Calculated properties

crystal & system & theory & remark & result \\
\hline
acid–base equilibrium [YCl(H$_{2}$O)$_{7}$]²⁺ ⇌ H⁺ + [YCl(OH)(H$_{2}$O)$_{6}$]⁺ in aqueous medium & - & LC-ωPBE-D3(BJ)/SMD//B3LYP-D4 with no outer waters and a literature proton hydration energy & the same calculation in ωB97M-V/SMD missed its lab check; the method's mean absolute error on like measurements is 4.1 log units & dissociation constant (pKa, 25 °C) 10.3 \\
aqueous acid–base equilibrium [MoOF$_{3}$(OH)(H$_{2}$O)] ⇌ H⁺ + [MoO$_{2}$F$_{3}$(H$_{2}$O)]⁻ & - & ωB97M-V/C-PCM//B3LYP-D4 with no outer waters and a literature proton hydration energy & the same calculation in ωB97M-V/SMD missed its lab check & dissociation constant (pKa, 25 °C) -10.2 \\
reaction [Zn(C$_{3}$H$_{4}$N$_{2}$)(H$_{2}$O)$_{5}$]²⁺ ⇌ [Zn(C$_{3}$H$_{4}$N$_{2}$)(OH)(H$_{2}$O)$_{3}$]⁺ + H$_{2}$O + H⁺ in aqueous solution & ligand, in any protonation state: imidazole & ωB97M-V/SMD//B3LYP-D4 with 12 explicit outer waters & this method missed its lab check; the method's mean absolute error on like measurements is 1.6 log units & dissociation constant (pKa, 25 °C) 8.2; standard Gibbs free energy of reaction at 25 °C 46.9 kJ/mol \\
[Ga(C$_{2}$H$_{8}$N$_{2}$)(H$_{2}$O)$_{4}$]³⁺(aq) ⇌ [Ga(C$_{2}$H$_{8}$N$_{2}$)(OH)(H$_{2}$O)$_{3}$]²⁺(aq) + H⁺(aq) & ligand, in any protonation state: ethylenediamine & LC-ωPBE-D3(BJ)/SMD//B3LYP-D4 with no outer waters and a literature proton hydration energy & the same calculation in ωB97M-V/SMD missed its lab check; the method's mean absolute error on like measurements is 4.1 log units & dissociation constant (pKa, 25 °C) -0.4 \\
formation of [TaOF(OH)$_{4}$]²⁻(aq) and H⁺(aq) from [TaF(OH)$_{5}$]⁻(aq) & - & PBE0-D3(BJ)/SMD//B3LYP-D4 with 12 explicit outer waters & the same calculation in ωB97M-V/SMD missed its lab check; the method's mean absolute error on like measurements is 2.2 log units & dissociation constant (pKa, 25 °C) 5.3 \\
formation of [CrF$_{4}$(OH)(H$_{2}$O)]²⁻(aq) and H⁺(aq) from [CrF$_{4}$(H$_{2}$O)$_{2}$]⁻(aq) & - & LC-ωPBE-D3(BJ)/SMD//B3LYP-D4 with no outer waters and a literature proton hydration energy & the same calculation in ωB97M-V/SMD missed its lab check; the method's mean absolute error on like measurements is 4.1 log units & dissociation constant (pKa, 25 °C) 14.6 \\
formation of [BOF$_{3}$]²⁻(aq) and H⁺(aq) from [BF$_{3}$(OH)]⁻(aq) & - & ωB97M-V/SMD//B3LYP-D4 with 12 explicit outer waters & this method missed its lab check; the method's mean absolute error on like measurements is 1.6 log units & dissociation constant (pKa, 25 °C) 16.0; standard Gibbs free energy of reaction at 25 °C 91.3 kJ/mol \\
dissociation CH$_{3}$N$_{5}$ ⇌ CH$_{2}$N$_{5}$⁻ + H⁺ in water & ligand, in any protonation state: 5-aminotetrazolate & ωB97M-V/SMD//B3LYP-D4 with 12 explicit outer waters & the method's mean absolute error on like measurements is 1.1 log units & dissociation constant (pKa, 25 °C) 6.7; standard Gibbs free energy of reaction at 25 °C 38.2 kJ/mol \\
[Fe(C$_{3}$H$_{4}$N$_{2}$)(H$_{2}$O)$_{5}$]³⁺(aq) ⇌ [Fe(C$_{3}$H$_{4}$N$_{2}$)(OH)(H$_{2}$O)$_{4}$]²⁺(aq) + H⁺(aq) & ligand, in any protonation state: imidazole & ωB97M-V/SMD//B3LYP-D4 with no outer waters and a literature proton hydration energy & this method missed its lab check; the method's mean absolute error on like measurements is 4.1 log units & dissociation constant (pKa, 25 °C) -7.7; standard Gibbs free energy of reaction at 25 °C -43.8 kJ/mol \\
equilibrium [GeF$_{3}$(OH)$_{2}$]⁻(aq) + H$_{2}$O ⇌ [GeF$_{3}$(OH)$_{3}$]²⁻(aq) + H⁺(aq) & - & r2SCAN-D4/SMD//B3LYP-D4 with 12 explicit outer waters & the same calculation in ωB97M-V/SMD missed its lab check; the method's mean absolute error on like measurements is 2.6 log units & dissociation constant (pKa, 25 °C) 4.1 \\
loss of H⁺ from [Ni(C$_{5}$H$_{7}$O$_{2}$)(H$_{2}$O)$_{4}$]⁺ to give [Ni(C$_{5}$H$_{7}$O$_{2}$)(OH)(H$_{2}$O)$_{3}$] in water & ligand, in any protonation state: acetylacetonate & LC-ωPBE-D3(BJ)/SMD//B3LYP-D4 with no outer waters and a literature proton hydration energy & the same calculation in ωB97M-V/SMD missed its lab check; the method's mean absolute error on like measurements is 4.1 log units & dissociation constant (pKa, 25 °C) 15.4 \\
reaction [Mn(NH$_{3}$)$_{3}$(H$_{2}$O)$_{3}$]²⁺ ⇌ [Mn(NH$_{3}$)$_{3}$(OH)(H$_{2}$O)]⁺ + H$_{2}$O + H⁺ in aqueous solution & - & ωB97M-V/C-PCM//B3LYP-D4 with no outer waters and a literature proton hydration energy & the same calculation in ωB97M-V/SMD missed its lab check & dissociation constant (pKa, 25 °C) 10.7 \\
the aqueous equilibrium [Mg(H2O)6]²⁺ ⇌ [Mg(OH)(H2O)5]⁺ + H⁺ & - & LC-ωPBE-D3(BJ)/SMD//B3LYP-D4 with no outer waters and a literature proton hydration energy & the same calculation in ωB97M-V/SMD missed its lab check; the method's mean absolute error on like measurements is 4.1 log units & dissociation constant (pKa, 25 °C) 13.1 \\
reaction [VOF(OH)(H$_{2}$O)$_{3}$]⁺ ⇌ [VOF(OH)$_{2}$] + 2 H$_{2}$O + H⁺ in aqueous solution & - & ωB97M-V/C-PCM//B3LYP-D4 with no outer waters and a literature proton hydration energy & the same calculation in ωB97M-V/SMD missed its lab check & dissociation constant (pKa, 25 °C) -13.0 \\
dissociation of [PtCl3(H2O)]⁻ into [PtCl3(OH)]²⁻ and H⁺ in water & - & ωB97M-V/SMD//B3LYP-D4 with 12 explicit outer waters & this method missed its lab check; the method's mean absolute error on like measurements is 1.6 log units & dissociation constant (pKa, 25 °C) 9.6; standard Gibbs free energy of reaction at 25 °C 54.5 kJ/mol \\
loss of H⁺ from the N$_{2}$H$_{5}$⁺ cation to give neutral N$_{2}$H$_{4}$ in water & ligand, in any protonation state: hydrazine & r2SCAN-D4/SMD//B3LYP-D4 with no outer waters and a literature proton hydration energy & the same calculation in ωB97M-V/SMD missed its lab check; the method's mean absolute error on like measurements is 3.4 log units & dissociation constant (pKa, 25 °C) 7.9 \\